[transition-state theory on PBE0-D3(BJ)] the gas-phase reaction NbBr5 + NH3 → NbBr4(NH2) + HBr (remark: not checked against measurements; the barrier from the reactants' complex may be much higher): log10 of the pseudo-first-order rate coefficient (s⁻¹) at 200 °C under 100 Pa of the co-reactant = -1.2, log10 of the pseudo-first-order rate coefficient (s⁻¹) at 300 °C under 100 Pa of the co-reactant = -0.6, log10 of the pseudo-first-order rate coefficient (s⁻¹) at 400 °C under 100 Pa of the co-reactant = -0.1
[transition-state theory on r²SCAN+rVV10] 2×1 reconstruction of Si(100) with one NH2 and one H coadsorbed on each dimer and NH2 at the same end of every dimer in a row, reaction Si-H* + aniline → Si-NHPh* + H2, 1.18 nm² cell, gas at 10 Pa (remark: this method missed its lab check on sticking probabilities; with estimated vibrations): log10 of the prefactor of the reaction from the adsorbed state in s⁻¹ at 250 °C = 11.2, log10(k/s⁻¹) from the adsorbed state at 250 °C = -6.5
[LAK on r²SCAN geometries] In-Zn-O in the amorphous phase (In:Zn at. ratio 1:3), Zn atom (neighbours O at 1.85, 1.90 and 1.91 Å; nearest metal Zn at 3.04 Å; 2.46 Å from the defect) at an O vacancy (charge +2; the missing O was bonded to 2 In and 2 Zn; nearest metals In at 2.2 Å, Zn at 2.5 Å, Zn at 2.5 Å, In at 2.7 Å and In at 3.2 Å) (remark: such values missed their lab check; a learned potential made the glass): electric quadrupole interaction constant C_Q(⁶⁷Zn) = 57.8 MHz, quadrupolar asymmetry parameter η_Q = 0.18
[B2GP-PLYP-D3(BJ)//ωB97X-D3(BJ)] the gas-phase dissociative ionization e⁻ + InClBr2 → InBr2⁺ + Cl + 2 e⁻ (remark: not checked against measurements): E_th (thermochemical, 0 K) = 11.36 eV
[DFT (PBEsol)] polar Pca2₁ phase of ZrO2 with 6.25 cat.% Y and compensating vacancies on 1.56% of O sites, (111) film at -3% biaxial strain, one quasi-random Zr30Y2O63 cell (remark: not checked against measurements): a-axis lattice constant = 5.192 angstrom, lattice parameter b = 5.021 angstrom, c-axis lattice parameter = 5.072 angstrom
[a mean-field microkinetic model on r²SCAN+rVV10//rev-vdW-DF2 (worse than guessing on published processes)] thermal ALD cycle MoF5 / purge / (CH3)3CNH2 / purge for Mo on Mo(110), doses: 10 Pa for 2 s then 100 Pa for 10 s, with 5 s purges (remark: this model missed its lab check; no growth of Mo; that may be false, as this functional puts deposition too far uphill): net growth per cycle of molybdenum at a deposition temperature of 100 °C = 0.00 atoms/nm²
[r²SCAN+rVV10 on rescaled PBEsol geometries] Cu (Fm-3m), open ledge with line direction [11-2] on the (111)-oriented surface, unreconstructed, one layer high (remark: this method missed its lab check): ratio of this step's formation energy per length to that of the close-packed B-type step with a triangular microfacet = 1.17, E_step per unit length (extrapolated to L → ∞ from terrace widths L = 5.0–12.6 Å) = 143.6 meV/Å
[LAK on r²SCAN geometries] 3C-SiC (F-43m) with Ga on 6.25% of the Si sites (3.0×10²¹ cm⁻³), periodic array of neutral dopants, at the undoped r2SCAN lattice, no spin-orbit coupling (remark: not checked against measurements): Fermi level depth below the valence band maximum (undoped host, rigid-band approximation, same hole concentration) = 0.267 eV, DOS at the Fermi level in the rigid-band approximation (undoped host, same hole density) = 1.6e+22 per eV per cm³
[scalar-relativistic PBE0] pair of neutral Ge and Hg atoms in vacuum, lowest electronic state found, relative to the separate atoms (remark: not checked against measurements): V(r = 0.8 Å) = 545.8 eV, V(r = 0.9 Å) = 339.8 eV, V(r = 1 Å) = 214.3 eV, V(r = 1.1 Å) = 134.6 eV, V(r = 1.2 Å) = 84.97 eV, V(r = 1.3 Å) = 54.05 eV
[rev-vdW-DF2] one C dopant at a first-layer Rh lattice site of the Rh(110) slab, C relaxes off the site (remark: this method missed its lab check on pure metals): substitutional incorporation energy (C supplied by gaseous CH4 minus 2 H2, displaced Rh going to crystalline Rh) = 1.81 eV, energy change on moving the impurity to this site from an equivalent site 5.2 Å below the surface = -1.55 eV
[hybrid DFT (HSE06)] B/Gd co-substituted wurtzite AlN with cation-site fractions of 16.7% B and 16.7% Gd, stress-free, one quasi-random Al32B8Gd8N48 cell (remark: the same calculation in r2SCAN+rVV10 missed its lab check): high-frequency dielectric constant perpendicular to the c axis = 4.83, high-frequency dielectric constant parallel to the c axis = 4.91
[PBE0-D3(BJ)//ωB97X-D3(BJ)] gas-phase dissociative ionization e⁻ + TeH(vinyl) → Te(vinyl)⁺ + H + 2 e⁻ (remark: not checked against measurements): E_th (thermochemical, 0 K) = 10.79 eV
[DFT (r2SCAN)] clean W(100) surface, one impact of a neutral 15 eV He atom, incident along the normal, on a line that passes 1.45 Å from W at the top and 1.35 Å from W 1.5 Å below the top, slab at 0 K (remark: not checked against measurements; one trajectory, not a mean): lasting energy change (of the relaxed slab holding the He and whatever left it, at rest, over the untouched slab and the free projectile) = 6.15 eV
[DFT (r2SCAN)] rutile (TiO2), hydrogen interstitial: no. of unpaired e⁻ (charge +1) = 0.0, no. of unpaired e⁻ (charge 0) = 1
[r²SCAN+rVV10] GaN(0001), with three F for every four top Ga atoms, etch step *GaF2 + *N + HF(g) + HF(g) → *GaF2-F + *N-H + HF(g) (HF splitting its H-F bond over GaF2 and N, with a second HF as the proton's relay), 1.05 nm² cell (remark: not checked against measurements; the polar slab has an unscreened field): joint adsorption energy of both molecules prior to reaction, with negative values for bound states = -2.60 eV
[HSE06 on r²SCAN geometries] a-InGaZnO4 model prepared by cooling at 3 K/ps, O atom (bonded to 1 Ga and 3 Zn; 3.32 Å from the defect) at interstitial H (charge +1; as a hydroxyl; nearest metals Zn at 2.4 Å, In at 2.7 Å, Zn at 2.9 Å, Ga at 3.0 Å and Zn at 3.0 Å) (remark: such values missed their lab check; a learned potential made the glass; includes a lasting rearrangement of the glass): ¹⁷O C_Q = 2.25 MHz
[PBEsol ΔSCF on r²SCAN+rVV10 geometries] clean Ru(0001) surface, Cl atom (bonded to Si) of intact adsorbed SiCl4, coverage 0.99 per nm² (remark: its lab check passed, but had no case like this; at best metastable, as a reacted form is lower; a charge-transfer final state, so the main line may lie higher): Cl 2p3/2 binding energy (referenced to the Fermi level, calibrated to one measured line) = 200.55 eV
[r²SCAN-D4//ωB97X-D3(BJ)] dissociation of an isolated SiHCl3 molecule into SiCl3 and H⁻ upon capture of a free electron (remark: not checked against measurements): E_th (thermochemical, 0 K) = 3.00 eV
[B2GP-PLYP-D3(BJ)//ωB97X-D3(BJ)] capture of a free electron by vapor-phase AsH2(OH) with dissociation to AsH2⁻ + OH (remark: not checked against measurements): E_th (thermochemical, 0 K) = 2.10 eV
[rev-vdW-DF2] the reaction TiF2* → TiF* + F* on Si/Ti-terminated Ti5Si3(0001) (remark: the program warned about an electronic state): d(Ti–F) at the transition state for the bond being cleaved = 3.45 angstrom, magnitude of the imaginary frequency at the transition state in the rigid-slab approximation = 87 cm^-1, q_Bader(ads) at the TS = -0.33 e, ZPE correction to E_a,fwd = -0.02 eV
[LC-ωPBE-D3(BJ)/SMD//B3LYP-D4] Si(OSiH3)2(CH3)-OSiH3 + H2O reaction (aqueous, NH3-assisted, Si-O cleavage, low-k OSG cluster model), 3 further explicit waters, etchant at 1 mol/L, associative path (remark: this method missed its lab check): maximum Gibbs energy rise from the reactants or any minimum to a later transition state at 25 °C = 76.7 kJ mol⁻¹, log10 of the Eyring rate constant per bond (s⁻¹) at 25 °C and 1 M etchant = -0.7
[LAK on r²SCAN geometries] a-In2O3, O atom (bonded to 3 In; to 4 In without the defect; 3.76 Å from the defect) at interstitial H (charge +1; as a hydroxyl; nearest metals In at 2.6 Å, In at 2.6 Å, In at 2.7 Å, In at 3.1 Å and In at 3.3 Å) (remark: such values missed their lab check; a learned potential made the glass): ¹⁷O C_Q = 4.42 MHz
[PBE0-D3(BJ)//ωB97X-D3(BJ)] the gas-phase dissociation ZnMe(SiCl3) → ZnMe + SiCl3 (remark: not checked against measurements): bond dissociation energy at 0 K = 2.99 eV
[r²SCAN + a Boltzmann size-effect model] Zr2Al (I4/mcm), (001) top surface, current along [100], single crystal with fully diffuse surfaces (remark: not checked against measurements; its bulk resistivity comes from a calculation that missed its lab check): ρ_film (5 nm, 295 K) = 61.6 μΩ cm, ρ_film (10 nm, 295 K) = 57.1 μΩ cm, ρ_film (20 nm, 295 K) = 54.7 μΩ cm
[HSE06 ΔSCF on r²SCAN+rVV10 geometries] α-cristobalite SiO2(101) slab with single (Q3) silanols at a coverage of 4.9 nm⁻², Si atom (in C3H9Si; bonded to 3 C, and to O of the surface) of the adsorbed product of the step O-H* + SiMe3Cl → O-SiMe3* + HCl, coverage 0.61 per nm² (remark: not checked against measurements; the product may have lower forms): Si 2p3/2 binding energy minus that of Si bonded to 3 C and one Cl in Si(CH3)3Cl gas = -0.50 eV
[a collision-limit estimate on r²SCAN-D4//PBE0-D3(BJ)] gas-phase reaction AlI2 → AlI + I (remark: not checked against measurements): log10 of an upper bound on the high-pressure rate constant in s⁻¹ at 200 °C = -5.9, log10 of an upper bound on the high-pressure rate constant in s⁻¹ at 300 °C = -2.3, log10 of an upper bound on the high-pressure rate constant in s⁻¹ at 400 °C = 0.3
[LAK + Landauer transport] TaN (30-31) twin boundary (WC type) (remark: the same calculation in r2SCAN missed its lab check on pure metals' clean boundaries; sensitive to the cell, as the crystal has few channels): RA product = 91.4 fΩ m², average probability of electron reflection = 72.1 %, conductance per area from the Landauer formula = 0.007883 ×10¹⁵ S/m²
[r²SCAN with HSE06 band edges + a polaron self-interaction correction] α-Ga2O3 (R-3c), Gd on Ga's site: zero-phonon transition energy for electron capture by the q = +1 defect = 3.74 eV, relaxation energy E_rel (electron capture, initial charge +1) = 1.29 eV, average vibrational quantum for electron capture by a centre of charge +1 = 63 meV, lower bound on the HR factor for electron capture at charge +1 = 20.5, classical barrier for nonradiative electron capture in the +1 charge state = 1.18 eV, free-to-bound emission linewidth at 300 K (electron capture in charge state +1) = 0.73 eV
[ωB97M-V/SMD//B3LYP-D4 with no outer waters] the aqueous equilibrium [Zn(H2O)6]²⁺ + H2PO4⁻ ⇌ [Zn(H2PO4)(H2O)5]⁺ + H2O, ligand, in any protonation state: phosphate (remark: this method missed its lab check; the method's mean absolute error on like measurements is 8.1 log units): log10 of the association constant at 25 °C = 5.1, standard free energy of reaction (ΔG°_r, 25 °C) = -29.0 kJ mol⁻¹
[CCSD(T)//ωB97X-D3(BJ)] the gas-phase dissociative electron attachment e⁻ + FeBr(CO) → FeBr⁻ + CO (remark: not checked against measurements): E_th (thermochemical, 0 K) = -0.09 eV
[r²SCAN + transition-state theory with a kT/h prefactor] O vacancy near the interface of amorphous Al2O3 on cubic bixbyite In2O3(001), 0.1 Å into the amorphous Al2O3 from interface 1, total charge +1, reaction: H in the O vacancy → the vacancy + H on a nearby anion (remark: one path at one site in one model; not checked against measurements): log10(k_f/s⁻¹) with zero-point energy correction at 125 °C = 1.6, log10(k_f/s⁻¹) with zero-point energy correction at 400 °C = 6.4, zero-point-corrected log10 of the reverse reaction rate in s⁻¹ at 125 °C = 0.9, zero-point-corrected log10 of the reverse reaction rate in s⁻¹ at 400 °C = 6.0
[HSE06//r²SCAN+rVV10] amorphous HfO2 with an initial OH coverage of 6.7 nm⁻², after substitution of 5.0 OH/nm² by Br, 1.20 nm² cell (remark: a rebuilt layer, which a real surface needn't reach; one patch of a glass that a learned potential made): vacuum level shift relative to the unmodified surface, referenced to the electrostatic potential deep in the slab = 1.99 eV